Task: estimate the r2SCAN on r2SCAN+rVV10 geometries result for an O atom (in Cl3H2HfO3Sn; bonded to H and Sn; accepting an H bond from O) of the adsorbed product of the step Sn-O-H* + HfCl4 → Sn-O-HfCl3* + HCl (earlier: SnCl4 binds at O-H and loses Cl as HCl, then H2O replaces the grafted group's Cl with OH, releasing HCl (three times)) on silanol-terminated SiO2 (α-cristobalite, (101) face) with 4.9 single ≡Si–OH sites per nm² (coverage 0.61 per nm²) (remark: the product may have lower forms).
Answer: net Bader charge of the oxygen atom in the ground state -1.27 e, O Bader charge (core-hole state, incl. hole charge) -0.91 e and adsorbate Bader electron gain in the core-hole state (overstates charge transfer) 0.17

Task: estimate the HSE06 ΔSCF on r2SCAN geometries result for a Ga atom (with a share of the trapped electrons; neighbours O at 1.88, 1.90 and 1.91 Å; nearest metal In at 2.66 Å; 3.06 Å from the defect) at interstitial H (charge -1; as a hydroxyl; nearest metals Ga at 2.4 Å, Zn at 2.5 Å, Zn at 2.9 Å, Zn at 2.9 Å and Ga at 3.1 Å) in amorphous InGaZnO4 (cooled at 3 K/ps) (remark: not checked against measurements; a learned potential made the glass; metals trap two of the electrons, and in HSE06 such forms are almost never as stable as charge +1; without the cell's charged background, about 0.2 eV higher per unit of positive charge).
Answer: Ga 2p core-level binding energy shift relative to the Ga average in the defect-free film -0.53 eV